Calculated properties

C4 N4 Ta1 Zr7 in Pm
functional: HSE06
density of states within about 0.4 eV of the Fermi energy: 0.240 states/eV per atom

(11-20)-oriented Ag1 F2 H1 surface in R-3m, 7.4 Å thick
functional: PBEsol
calculated band gap: 1.8 eV

(100)-oriented Ba2 P1 Sb1 Sn1 surface in P2_1/m, 7.4 Å thick
functional: r²SCAN
specific surface energy: 0.3 J m-2

As1 S1 Y1 in Pnma
functional: PBEsol
calculated occupied-unoccupied gap: 0.000 eV

(100)-oriented Co5 Ir1 Ni1 surface in I4mm, 5.1 Å thick
functional: PBEsol
remark: doubtful: the cells may differ in a second way, such as a distortion that only some of them made, so their differences needn't come from the stated change
net spin moment: 1.4 Bohr magnetons per atom

(10-11)-oriented hexagonal La2O3 surface, 11.8 Å thick
functional: HSE06
calculated band gap: 1.8 eV
measured: bulk La2O3 (P-3m1): band gap 5.5 eV

Ag6 Cu1 La4 Ni1 in Fmm2
functional: r²SCAN
mean interatomic distance between nickel and its 3 nearest neighbouring atoms: 2.640 Å

(110)-oriented Ca2 O7 Ta2 surface in C2/m, 16.3 Å thick
functional: optB86b-vdW
ionization potential: 6.7 eV

Ca2 Mg1 Zn3 in P6_3/mmc, neutral antisite Zn on the Ca sublattice, supercell of 36 atoms
functional: r2SCAN+D3(BJ)-ATM
density of states within about 0.4 eV of the Fermi energy: 0.486 states/eV per atom

Al1 C2 V3 in P6_3/mmc, neutral interstitial H, supercell of 48 atoms
functional: r²SCAN
displacement d_max of the most displaced host atom: 0.067 Å

Hf5Cu3 in P4/mmm, neutral Cu-on-Hf antisite (8-fold site), 32-atom cell
functional: r2SCAN+SOC
density of states within about 0.4 eV of the Fermi energy: 0.681 states/eV per atom

Na2ScTlCl6 in R3, neutral Sc-on-Tl antisite, 40-atom cell
functional: r²SCAN
net magnetic moment of the simulation cell (spin only): 2 Bohr magnetons
largest on-site spin moment: 0.684 Bohr magnetons

(10-10)-oriented Ga3 Mn1 Y2 surface in P6_3/mmc, 4.8 Å thick
functional: PBEsol
vacuum work function: 3.1 eV

tetragonal BiOCl in P4/nmm, sheet, 1 layer
functional: rSCAN
EA: 4.6 eV

(010)-oriented H1 O1 Se1 Y1 surface in P2_1/m, 5.9 Å thick
functional: r²SCAN
calculated minimum direct band gap: 2.887 eV

MgCuSb in Pnma, Bi substituting for Sb, 1 in 16
functional: optB88-vdW
density of states within about 0.4 eV of the Fermi energy: 0.141 states/eV per atom

SrRh6SiAs3 in P-6m2
functional: r2SCAN+SOC
density of states within about 0.4 eV of the Fermi energy: 0.433 states/eV per atom

Fe2 Mn1 Ni12 Pt1 in I4/mmm, neutral interstitial N, 32-atom supercell, referenced to the pure elements
functional: MACE-MPA-0 (machine-learned potential)
energy of formation: 0.5 eV

Hf1 Mo2 O8, sheet
functional: HSE06
EA: 5.2 eV

Al6 Cu3 Ni1 in Amm2
functional: PBEsol
density of states within about 0.4 eV of the Fermi energy: 0.382 states/eV per atom
frequency of the highest optical mode at Γ in the computed cell: 352.9 cm-1

Al1 Cl4 Cu1 in I-4, Zn-for-Cu substitution, 12.5% Zn substitution
functional: r2SCAN+D3(BJ)
remark: doubtful: it relaxed to a cell whose proportions differ from the given one's by over 8%
net magnetic moment of the simulation cell (spin only): 1 Bohr magnetons
largest on-site spin moment: 0.425 Bohr magnetons

chalcopyrite ZnSiAs2, Fe-for-Si substitution, substituted fraction x = 1/8
functional: PBEsol
remark: doubtful: the moment doesn't fit the electron count, so bands are partly filled on this k-mesh
net magnetic moment of the simulation cell (spin only): 3.429 Bohr magnetons
largest on-site spin moment: 2.685 Bohr magnetons

(110)-oriented Ru5 Ta4 Zn1 surface in P4/mmm, 4.5 Å thick
functional: r²SCAN
remark: doubtful
density of states within about 0.2 eV of the Fermi energy: 0.715 states/eV per atom

(100)-oriented Cs1 Cu1 F3 surface in I4/mcm, 6.5 Å thick
functional: r2SCAN+SOC
vacuum work function: 5.6 eV

Sc8Pd4AgHgIn2 in P2/m
functional: PBEsol
mean interatomic distance between silver and its 8 nearest neighbouring atoms: 2.872 Å
mean interatomic distance between mercury and its 8 nearest neighbouring atoms: 2.910 Å

La2 Sr1 in P-3m1
functional: OFR2
density of states within about 0.2 eV of the Fermi energy: 1.509 states/eV per atom
average electron speed at the Fermi level: 2.262 10⁵ m/s

Bi3Sb3S2Te7 in P1, I substituting for Te (site 1 of 7), 1 in 14
functional: LDA
remark: doubtful: it includes the strain energy of another functional's geometry
ΔE_sub: -0.3 eV

Mo1 Se6 V1 W1 in Cm
functional: HSE06+D3(BJ)
remark: doubtful: it includes the strain energy of another functional's geometry
heat of formation: -0.7 eV per atom

Ga2 Se2 Te1 in I4_1md, As-for-Te substitution, substituted fraction x = 1/6
functional: r²SCAN
calculated occupied-unoccupied gap: 0.703 eV

Tl5Cl3Br2 in C2/m, (010) surface, 6.6 Å film
functional: PET-OMat-S (machine-learned potential)
specific surface energy: 0.1 J m-2

Cd1 Mg3 O8 Sn2 in Imm2, Cl-for-O substitution (next to 1 Cd, 2 Mg and 1 Sn), substituted fraction x = 1/16
functional: PBEsol
ΔE_sub: 2.8 eV

ScLaSe3 in P21/m
functional: SCAN
remark: doubtful: it includes the strain energy of another functional's geometry
heat of formation: -2.0 eV per atom